Calculated properties

| Compound | Symmetry | Theory | Result |
|---|---|---|---|
| IrPt3Te8 | No. 12 | r2SCAN+rVV10 | 5p-projected electron count per Te site in the occupied bands 4.1; occupied Te 5p band centre relative to EF -3.78 eV |
| OsCuBr6 | No. 12 | r2SCAN+U+rVV10 | 3d-projected electron count per Cu site in the occupied bands 9.5; VBM-referenced center of mass of the occupied Cu 3d partial DOS -3.95 eV; 5d-projected electron count per Os site in the occupied bands 6.3; VBM-referenced center of mass of the occupied Os 5d partial DOS -2.75 eV; 4p-projected electron count per Br site in the occupied bands 5.3; VBM-referenced center of mass of the occupied Br 4p partial DOS -2.64 eV |
| IrRh3La2Ge4 | No. 115 | r²SCAN | 5d-projected electron count per Ir site in the occupied bands 8.0; occupied Ir 5d band centre relative to EF -3.06 eV; 4s-projected electron count per Ge site in the occupied bands 1.4; occupied Ge 4s band centre relative to EF -9.17 eV; 4p-projected electron count per Ge site in the occupied bands 2.7; occupied Ge 4p band centre relative to EF -3.54 eV |
| Cr4Tb3LaO12 | No. 6 | r2SCAN+U | 5d-projected electron count per La site in the occupied bands 1.2; VBM-referenced center of mass of the occupied La 5d partial DOS -3.74 eV; 4f-projected electron count per La site in the occupied bands 0.2; VBM-referenced center of mass of the occupied La 4f partial DOS -2.62 eV; 5d-projected electron count per Tb site in the occupied bands 1.2; VBM-referenced center of mass of the occupied Tb 5d partial DOS -3.74 eV |
| PdCs4Ge2O7 | No. 2 | r²SCAN | 5p-projected electron count per Cs site in the occupied bands 5.9; VBM-referenced center of mass of the occupied Cs 5p partial DOS -7.72 eV; 4d-projected electron count per Pd site in the occupied bands 8.6; VBM-referenced center of mass of the occupied Pd 4d partial DOS -1.56 eV; 4s-projected electron count per Ge site in the occupied bands 0.5; VBM-referenced center of mass of the occupied Ge 4s partial DOS -7.20 eV |
| CoTmSi | No. 62 | r²SCAN | 5d-projected electron count per Tm site in the occupied bands 2.3; occupied Tm 5d band centre relative to EF -2.70 eV; 3d-projected electron count per Co site in the occupied bands 7.9; occupied Co 3d band centre relative to EF -1.87 eV; 3p-projected electron count per Si site in the occupied bands 3.1; occupied Si 3p band centre relative to EF -3.09 eV |
| PbTiO3 (lead titanium oxide) | No. 13 | r²SCAN | 2p-projected electron count per O site in the occupied bands 4.9; VBM-referenced center of mass of the occupied O 2p partial DOS -2.58 eV |
| Li2TeO4 (lithium tellurate) | No. 91 | r²SCAN | 5s-projected electron count per Te site in the occupied bands 0.7; VBM-referenced center of mass of the occupied Te 5s partial DOS -9.07 eV; 5p-projected electron count per Te site in the occupied bands 1.3; VBM-referenced center of mass of the occupied Te 5p partial DOS -4.93 eV; 2p-projected electron count per O site in the occupied bands 5.1; VBM-referenced center of mass of the occupied O 2p partial DOS -1.98 eV |
| C13H12ClNO3S | P-1 | r2SCAN+rVV10 | 2p-projected electron count per C site in the occupied bands 2.8; VBM-referenced center of mass of the occupied C 2p partial DOS -5.07 eV; 1s-projected electron count per H site in the occupied bands 0.6; VBM-referenced center of mass of the occupied H 1s partial DOS -6.01 eV; 2p-projected electron count per O site in the occupied bands 4.6; VBM-referenced center of mass of the occupied O 2p partial DOS -4.29 eV |
| Al2NiTeO6 | No. 15 | r2SCAN+U | 5p-projected electron count per Te site in the occupied bands 1.8; VBM-referenced center of mass of the occupied Te 5p partial DOS -5.06 eV; 2p-projected electron count per O site in the occupied bands 5.2; VBM-referenced center of mass of the occupied O 2p partial DOS -3.26 eV |
| RuLa2CaBa | No. 123 | r²SCAN | 4d-projected electron count per Ru site in the occupied bands 7.6; occupied Ru 4d band centre relative to EF -2.06 eV |
| Ag3SeO4F | No. 215 | r²SCAN | 2p-projected electron count per F site in the occupied bands 5.7; VBM-referenced center of mass of the occupied F 2p partial DOS -3.01 eV |
| PbTlFr | No. 8 | r²SCAN | 6p-projected electron count per Pb site in the occupied bands 2.6; occupied Pb 6p band centre relative to EF -1.88 eV |
| Ag3As2O8 | No. 14 | r²SCAN | 4d-projected electron count per Ag site in the occupied bands 9.4; VBM-referenced center of mass of the occupied Ag 4d partial DOS -2.95 eV; 4s-projected electron count per As site in the occupied bands 0.5; VBM-referenced center of mass of the occupied As 4s partial DOS -9.24 eV; 4p-projected electron count per As site in the occupied bands 1.2; VBM-referenced center of mass of the occupied As 4p partial DOS -5.38 eV |
| NiMnO3H | No. 36 | r2SCAN+U | 3d-projected electron count per Ni site in the occupied bands 8.2; VBM-referenced center of mass of the occupied Ni 3d partial DOS -3.05 eV; 3d-projected electron count per Mn site in the occupied bands 4.9; VBM-referenced center of mass of the occupied Mn 3d partial DOS -3.26 eV; 2p-projected electron count per O site in the occupied bands 5.1; VBM-referenced center of mass of the occupied O 2p partial DOS -3.57 eV |
| BaFe2IrO8 | No. 12 | r2SCAN+U | 5p-projected electron count per Ba site in the occupied bands 5.9; occupied Ba 5p band centre relative to EF -11.58 eV; 3d-projected electron count per Fe site in the occupied bands 5.7; occupied Fe 3d band centre relative to EF -6.32 eV; 5d-projected electron count per Ir site in the occupied bands 6.1; occupied Ir 5d band centre relative to EF -5.32 eV |
| C28H28Br2N2O12 | No. 2 | r2SCAN+rVV10 | 2p-projected electron count per N site in the occupied bands 3.4; VBM-referenced center of mass of the occupied N 2p partial DOS -6.55 eV; 4p-projected electron count per Br site in the occupied bands 5.0; VBM-referenced center of mass of the occupied Br 4p partial DOS -1.83 eV |
| C14H21NO | No. 4 | r2SCAN+rVV10 | 2p-projected electron count per C site in the occupied bands 2.9; VBM-referenced center of mass of the occupied C 2p partial DOS -5.13 eV; 1s-projected electron count per H site in the occupied bands 0.7; VBM-referenced center of mass of the occupied H 1s partial DOS -5.40 eV; 2p-projected electron count per O site in the occupied bands 4.6; VBM-referenced center of mass of the occupied O 2p partial DOS -3.88 eV |
| Zn2Ir4HfMg | No. 123 | r²SCAN | 5d-projected electron count per Hf site in the occupied bands 3.1; occupied Hf 5d band centre relative to EF -3.22 eV; 5d-projected electron count per Ir site in the occupied bands 8.3; occupied Ir 5d band centre relative to EF -2.41 eV; 3d-projected electron count per Zn site in the occupied bands 10; occupied Zn 3d band centre relative to EF -6.79 eV |
| CsEuTaS4 | P21/m | r2SCAN+rVV10 | 3p-projected electron count per S site in the occupied bands 4.6; VBM-referenced center of mass of the occupied S 3p partial DOS -3.78 eV |
| Bi2Ni2Sr | No. 11 | r²SCAN | 3d-projected electron count per Ni site in the occupied bands 9.0; occupied Ni 3d band centre relative to EF -1.53 eV; 6s-projected electron count per Bi site in the occupied bands 1.8; occupied Bi 6s band centre relative to EF -11.36 eV; 6p-projected electron count per Bi site in the occupied bands 3.8; occupied Bi 6p band centre relative to EF -3.25 eV |
| Au2USi2 | No. 139 | r²SCAN | 3p-projected electron count per Si site in the occupied bands 3.0; occupied Si 3p band centre relative to EF -4.22 eV |
| KC3O5N4H | No. 2 | r²SCAN | 2p-projected electron count per N site in the occupied bands 2.7; VBM-referenced center of mass of the occupied N 2p partial DOS -4.99 eV; 1s-projected electron count per H site in the occupied bands 0.7; VBM-referenced center of mass of the occupied H 1s partial DOS -7.23 eV |
| AlAg2Mg8 | No. 44 | r²SCAN | 4d-projected electron count per Ag site in the occupied bands 9.9; occupied Ag 4d band centre relative to EF -5.51 eV; 3p-projected electron count per Al site in the occupied bands 3.9; occupied Al 3p band centre relative to EF -2.46 eV |